DFT results

formula & space group & functional & remark & E$_{mix}$ (ref. Al$_2$S$_2$Se and Al$_2$Te$_2$Se, both I41md) [meV/atom] \\
\hline
Al2 S1 Se1 Te1 & Cc & HSE & doubtful: it includes the strain energy of another functional's geometry & 1.190 \\